Mn₄TiTe₄ (I4/m) was studied in r²SCAN (remark: doubtful: it includes the strain energy of another functional's geometry), where its ΔE_mix vs. I4/m Ti₅Te₄ and I4/m Mn₅Te₄ equals -129.6 meV per atom.